Calculations on a Ga atom (bonded to 4 O; 3.22 Å from the defect) at an O vacancy holding one H (charge +1; as H on metal; the missing O was bonded to 1 In, 1 Ga and 1 Zn; nearest metals Ga at 1.8 Å, Zn at 1.9 Å, In at 2.2 Å, Zn at 3.2 Å and Ga at 3.2 Å) in amorphous InGaZnO₄ quenched at 270 K/ps with DFT (r2SCAN) (remark: such values missed their lab check; a learned potential made the glass) yield a ⁷¹Ga C_Q of -12.2 MHz and an EFG tensor asymmetry of 0.56.